First-principles data

r2SCAN meta-GGA gives the (11-20) surface of InGa2B2Sb5 [R3m] (6.1 Å film) a conduction band minimum below the vacuum level of 4.19 eV.